First-principles data

DFT-PBEsol gives a neutral Fe vacancy in MgFe3C (Pm-3m) (35-atom cell) a mean outward relaxation of the nearest neighbours around the defect of -0.108 Å and a displacement d_max of the most displaced host atom of 0.201 Å.

HSE06+D3(BJ) gives a neutral tellurium-on-sulfur antisite (Te(S)) (site 2 of 5) in ZrMo3S5Te3 (P3m1) (36 atoms per supercell, pure elements as reference) (remark: doubtful: it includes the strain energy of another functional's geometry) a formation enthalpy of 0.43 eV.

AM05 predicts that a mercury-for-zinc substitution (Hg(Zn)) in Sc4AgZn2In (R-3m) (on 1 of 8 sublattice sites) has a DOS within ~0.4 eV of EF of 0.876 states/eV per atom.

DFT (r2SCAN) predicts that the (110) surface of LaHfRh2 (P4/mmm) (6.9 Å film) has a calculated band gap of 0.00 eV.

DFT (r2SCAN) predicts that a (101)-oriented Y2NiAl4Si2 surface (I4/mmm) (8.0-Å-thick slab) has a calculated band gap of 0.00 eV.

DFT (r2SCAN) gives Y2Ir3AuSi4 (C222) a DOS within ~0.4 eV of EF of 0.474 states/eV per atom.

DFT (r2SCAN) predicts that CaPd12Sn3 (P4/mmm) has a unit cell dimension a of 4.031 Å and a lattice constant c of 16.05 Å.

MGGAC predicts that InAl3GaSb5 (Cm) (remark: doubtful) has an optical extinction coefficient at a wavelength of 589 nm of 0.043.

DFT-PBEsol gives a neutral sulfur vacancy (V(S)) (site 2 of 3) in La3CrAlS7 (P6_3) (cell size N_atoms = 24) a total magnetization of the cell of 8 Bohr magnetons and a maximum site-projected spin moment of 3.390 Bohr magnetons.

PET-OMat-S (machine-learned potential) predicts that a neutral barium vacancy (V(Ba)) in Ba2Ag4Bi3Sb (P-4m2) (30 atoms per supercell, pure elements as reference) has a formation enthalpy of 3.08 eV.

GAM gives a (110)-oriented NbRu2RhAl2 surface (P4mm) (4.3-Å-thick slab) a DOS within ~0.2 eV of EF of 0.928 states/eV per atom.

DFT-PBEsol gives a molybdenum-for-vanadium substitution (Mo(V)) in VRuGa (I4mm) (on 1 of 9 sublattice sites) a substitutional energy of 0.61 eV.